gaseous RhF, name: rhodium monofluoride by G0W0@ωB97X-D3(BJ)//ωB97X-D3(BJ) (remark: not checked against measurements) => binding energy of occupied level 7 (counted from the highest, with levels of like energy grouped) 12.1 eV, binding energy of occupied level 8 (counted from the highest, with levels of like energy grouped) 12.7 eV, binding energy of occupied level 9 (counted from the highest, with levels of like energy grouped) 13.1 eV, binding energy of occupied level 10 (counted from the highest, with levels of like energy grouped) 14.1 eV, binding energy of occupied level 11 (counted from the highest, with levels of like energy grouped) 33.2 eV
α-cristobalite SiO2(101) with 4.9 Cl per nm², etch step (*O)3SiCl + Cl2(g) → (*O)2SiCl2 + *OCl (Cl2 breaking the Si-O back bond), 1.63 nm² cell by r2SCAN+rVV10 => change in the cell's outward dipole (with the products adsorbed, from the surface before the step) 0.01 e Å
gaseous InMe2(SiH3), name: dimethyl(silyl)indium by binary-encounter-Bethe (BEB) theory on G0W0 levels//ωB97X-D3(BJ) (remark: not checked against measurements) => electron energy at the peak of the ionization cross section 66 eV
amorphous InGaZnO4 with 6.9 OH per nm², band of the O-C stretch of CH bonded to two C and O (mixed with the C-C stretch of CH3 bonded to C; one mode per cell) at the reacting site before the step O-AlMe(OiPr)* + H2O → O-Al(OH)(OiPr)* + CH4 (earlier: AlMe2(OiPr) monomer binds at O-H and loses Me as CH4), 1.2 nm² cell by PBEsol (remark: one small patch, and a learned potential made the glass) => mean length of the stretching bonds 1.452 Å
a free-standing (110) film of 2 cation layers cut from α-PbO2-type (Pbcn) GeO2, indexed on a 4.3 × 5.3 × 4.8 Å cell, bare by PBEsol on r2SCAN+rVV10 geometries (remark: not checked against measurements) => surface energy (mean of both faces) 1.17 J/m², energy relative to the bulk rutile (P42/mnm) phase 694.8 meV per cation, energy of the crystal that it was cut from relative to the bulk rutile (P42/mnm) phase 98.0 meV per cation, magnitude of the difference between its faces' vacuum levels 0.00 eV
hydroxylated TiO2 (anatase) (001), 4.7 terminal OH/nm^2, reaction O-H* + Sn(NMe2)4 → O-Sn(NMe2)3* + HNMe2 (first ligand exchange), 1.28 nm² cell by RPBE//r2SCAN+rVV10 (remark: r2SCAN+rVV10 missed its lab check on barriers; a barrierless path may exist; a higher saddle may lie on the way; the saddle covers only a later part of the step) => activation barrier (from the start of the path) 0.18 eV, transition-state energy (relative to the separated reactants) 0.19 eV
rearranged bare (0001) surface of β-Si3N4 after bromine replaces 2.0 nitrogen atoms per square nanometer in a ratio of 3 Br to one N, 1.50 nm² cell by HSE06//r2SCAN+rVV10 (remark: a rebuilt layer, which a real surface needn't reach) => highest occupied level of the slab's upper half (relative to vacuum) -7.58 eV, lowest unoccupied level of the slab's upper half (relative to vacuum) -1.83 eV
a 4-atom Cu cluster on 4H-SiC(0001), with one H on each top Si atom, lowest form found, unreacted with the surface by PBEsol (remark: the same calculation in r2SCAN+rVV10 missed its lab check; rests on an intact structure that is metastable against reacting with the surface) => binding energy per atom against isolated adatoms (positive if bound) 1.02 eV, energy to detach one atom as an isolated adatom 1.66 eV
aqueous-phase deprotonation [Y(NO3)(H2O)7]²⁺ → [Y(NO3)(OH)(H2O)5]⁺ + H⁺ + H2O, ligand, in any protonation state: nitrate by PBE0-D3(BJ)/SMD//B3LYP-D4 with 12 explicit outer waters (remark: the same calculation in ωB97M-V/SMD missed its lab check; the method's mean absolute error on like measurements is 2.2 log units) => pKa at 25 °C 4.8
Si vacancy near the nitrided SiO2/4H-SiC interfaces on both polar faces, 0.6 Å into the 4H-SiC from interface 1, the Si face, (0001), of 4H-SiC against nitrided SiO2, at a site bonded to 3 C + 1 N by HISS (remark: one site in one model; a broken-symmetry spin state; the same calculation in HSE06 missed its lab check) => effective correlation energy U (charge -2) 0.81 eV
HfO2 (Pca21), Al on Hf's site next to Ta on Hf's site, charge -1, spin 1/2, about C1 symmetry, nucleus: Ta with 7 O at 1.97 to 2.33 Å, part of the defect and with the most spin by HSE06 (remark: transition-metal guests' couplings missed their lab check; the electron may be partly the host's own; the orbital term is left out, and may be large; the isotropic part lacks core polarization; in a test radical the isotropic part was over 25% off the all-electron value) => axial ¹⁸¹Ta hyperfine coupling b (A∥ = a + 2b) -78.3 MHz
reaction Co(iPr-dad)* → Co* + iPr-dad* on Co/Si-terminated CoSi2(110), iPr-dad: 1,4-diisopropyl-1,4-diazabutadiene by r2SCAN+rVV10//rev-vdW-DF2 (remark: the same calculation in rev-vdW-DF2 missed its lab check; no saddle was found on the path) => energy of the proposed path's top above the adsorbed reactant 0.62 eV
Ta4N5 (I4/m, #87), Ge_i diffusion by optB86b-vdW on r2SCAN geometries (remark: not checked against measurements; a lower path may be missing) => migration barrier (along [001]) 3.64 eV, upper bound on the migration barrier (in all three dimensions) 4.72 eV, solution energy at the highest saddle (against bulk Ge) 8.16 eV
product complex for the gas-phase ligand-exchange reaction InF3 + SiH2Cl2 → InHF2 + SiHCl2F, singlet by r2SCAN-D4//ωB97X-D3(BJ) (remark: not checked against measurements) => enthalpy at 298 K relative to the separated reactants -172.7 kJ/mol
NO adsorbate on a clean In0.5Ga0.5As(110) substrate, coverage 0.69 per nm², intact by RPBE-D3//r2SCAN+rVV10 (remark: the same calculation in r2SCAN+rVV10 missed its lab check; the alloy is an ordered stand-in; a bond of the surface opens) => adsorption energy (negative if bound) -0.04 eV
gaseous SbCl3(thf)⁺, doublet, cation of: trichloro(tetrahydrofuran)antimony by ωB97X-D3(BJ) => Hirshfeld charge on the Sb atom 0.65 e, least positive Hirshfeld charge on one Cl atom -0.04 e, most positive Hirshfeld charge on one Cl atom -0.02 e, Hirshfeld charge on the tetrahydrofuran ligand 0.42 e, Hirshfeld spin population on the Sb atom 0.40, lowest Hirshfeld spin population on one Cl atom 0.07
joint attack of aqueous HF and H3O⁺ on cluster-modeled low-k organosilicate (Si(CH3)2(OH)-OSi(OH)3) with Si-O bond rupture, 3 further explicit waters, etchant at 1 mol/L, its parts already together, direct path with no adduct by LC-ωPBE-D3(BJ)/SMD//B3LYP-D4 (remark: this method missed its lab check; the change with temperature is unreliable) => log10 of the Eyring rate per bond in s⁻¹ (80 °C, 1 mol/L of preassociated etchant) 0.1
isolated Co adatom on fully H-terminated diamond(111), one H per top C atom by r2SCAN+rVV10 (remark: it has partly or wholly broken a bond of the surface) => distance to the nearest H atom (at its lowest site) 1.49 Å, height above the clean surface's outermost atom (at its lowest site) 0.68 Å, Bader charge (at its lowest site) 0.51 e, magnitude of its Hirshfeld spin moment (at its lowest site) 1.21 μB
N at the (310)[001] Σ5 STGB of bcc W, interstitial, 1.26 solute atoms per nm² by r2SCAN => shortest N-W distance 2.00 Å, Bader charge of the N solute -1.54 e, expansion normal to the boundary, relative to the clean one 0.08 Å
molybdenite (molybdenum disulphide) (P6_3/mmc, #194), N_S, 2H polytype, at the measured lattice, charge -1, C3v symmetry, local vibrational mode: the highest of 3 by r2SCAN => isotope shift of the harmonic wavenumber (¹⁵N in place of ¹⁴N at the defect's N) -17.1 cm-1
amorphous In-Zn oxide (In:Zn = 1:3), O atom (bonded to 2 In and 2 Zn; 2.52 Å from the defect) at an O vacancy (charge +2; the missing O was bonded to 1 In and 4 Zn; nearest metals Zn at 2.0 Å, Zn at 2.1 Å, Zn at 2.3 Å, In at 2.4 Å and Zn at 3.0 Å) by r2SCAN (remark: not checked against measurements; a learned potential made the glass; includes a lasting rearrangement of the glass; without the cell's charged background, about 0.2 eV higher per unit of positive charge; with the core hole its sign may differ) => initial-state O 1s binding-energy shift (relative to its element's mean in the defect-free film) 0.22 eV, initial-state O 1s binding-energy shift (relative to the same atom without the defect) 0.41 eV
amorphous In-Zn mixed oxide with a molar In-to-Zn ratio of 2:1, O atom (bonded to 3 In at 2.09 to 2.17 Å), defect-free, quenched sample 3 by HSE06 on r2SCAN geometries (remark: such values missed their lab check; a learned potential made the glass) => quadrupole coupling C_Q of ¹⁷O -4.74 MHz
Al2O3 bulk phase (R-3c), etch reaction 1/2 Al2O3(s) + 3 HCl(g) + 2 CH3CN(g) → AlCl3(CH3CN)2(g) + 1.5 H2O(g) by r2SCAN+rVV10 => overall reaction energy per atom removed -0.21 eV
bare Cu(111), C atom (bonded to 2 H, N and C; one of 2 alike) of intact adsorbed HNEt2, coverage 1.14 per nm² by r2SCAN ΔSCF on r2SCAN+rVV10 geometries (remark: its lab check passed, but had no case like this; the hole is probably overscreened in this small cell) => core-level C 1s binding energy (from the Fermi level, calibrated to one measured line) 285.81 eV
reactant complex of the gas-phase abstraction Si(CH3)3(N(CH3)2) + Cl → Si(CH2)(CH3)2(N(CH3)2) + HCl, doublet by PBE0-D3(BJ)//ωB97X-D3(BJ) (remark: not checked against measurements) => enthalpy at 298 K relative to the separated reactants -108.9 kJ/mol
Er-doped antipolar orthorhombic Pbca HfO2 with 6.25% Er on the cation sites and 1.56% charge-compensating O vacancies on the O sites, clamped to the polar phase's (111) plane at +2% biaxial strain, in its own lowest orientation, one quasi-random Hf30Er2O63 cell by r2SCAN+rVV10 (remark: not checked against measurements) => energy relative to the polar Pca21 film -10.7 meV per formula unit
amorphous In-Ga-Zn-O (In:Ga:Zn = 1:4:1), random O atom, defect-free by LAK with a full core hole on r2SCAN geometries (remark: such values missed their lab check; a learned potential made the glass) => centroid of the O K-edge absorption (over 528 to 548 eV, with 1 eV broadening, calibrated to ZnO's measured peak, mean over the 3 sites where it's bonded to 1 In, 2 Ga and 1 Zn) 538.57 eV, centroid of the O K-edge absorption (over 528 to 548 eV, with 1 eV broadening, calibrated to ZnO's measured peak, mean over the 4 sites where it's bonded to 1 In, 1 Ga and 1 Zn) 538.58 eV
second saddle point on the aqueous HF cleavage path of the Si-Si bond of SiF3-SiH2SiH3 (cluster model of silicon), 3 further explicit waters, etchant at 1 mol/L, associative path; at this point: Si-Si breaks and H transfer by ωB97M-V/SMD//B3LYP-D4 => Si-Si Wiberg bond order (bond to the leaving group) 0.13, intrinsic atomic orbital charge on the central Si 2.15 e, intrinsic atomic orbital charge on the leaving Si -0.29 e
diamond cubic Si (Fd-3m), Sb on Si's site next to Se on Si's site, in its lowest form at each charge by HSE06 (remark: a charge isn't stable at this strain) => change in formation energy at +2% biaxial strain in the (001) plane in the most favourable orientation (charge 0) -305 meV
reaction Hf(N(CH3)2)4(g) + 1/3 Si3H8(g) → HfSi(s) + 4 CH3NCH2(g) + 10/3 H2(g) by RPBE//rev-vdW-DF2 (remark: this method missed its lab check, putting depositions too far uphill) => electronic reaction energy 4.11 eV, reaction free energy with each gas at 1 bar (200 °C) -0.36 eV, reaction free energy with each gas at 1 bar (300 °C) -1.14 eV, reaction free energy with each gas at 1 bar (400 °C) -1.93 eV
antimony substituting for boron next to an adsorbed hydrogen atom in suspended monolayer h-BN by rev-vdW-DF2 (remark: depends on the cell's size; not checked against measurements) => formation energy when neutral (from solid Sb, H2 gas and α-B) 5.01 eV
bixbyite In2O3 (Ia-3), Ga on In's site next to N on O's site, charge +2, spin 1/2, on the In site with 6 O at a mean 2.19 Å, about C1 symmetry, nucleus: O with 1 Ga at 2.05 Å and 3 In at 2.16 to 2.20 Å, 2.92 Å from the atom with the most spin by r2SCAN on HSE06 geometries => quadrupole coupling eQVzz/h of ¹⁷O -1.49 MHz, net spin on the atom (in its Voronoi cell) 0.022 electrons